DFT results

[DFT (r2SCAN)] an O vacancy with 2 N in place of 2 O beside it near the interface of amorphous HfO2 on amorphous In3GaZn2O8, 0.1 Å into the amorphous HfO2 from interface 1 (remark: one site in one model; the glass itself may hold the carrier; the defect moves or rebonds away from this site; an unsure charge correction; the same calculation in HSE06 missed its lab check): +4/+3 trap level above the valence band edge of amorphous In3GaZn2O8 = 0.45 eV
[hybrid DFT (HSE06)] W replacing In near the interface of an amorphous Al2O3 layer on amorphous In3GaZn2O8, z = 0.3 Å into amorphous In3GaZn2O8, with z = 0 at interface 1 (remark: one site in one model; one charge is only metastable; the glass itself may hold the carrier; this method missed its lab check): +3/+2 trap level above the valence band edge of amorphous In3GaZn2O8 = 3.07 eV, +3/+1 trap level above the valence band edge of amorphous In3GaZn2O8 = 3.01 eV, +2/+1 trap level above the valence band edge of amorphous In3GaZn2O8 = 2.96 eV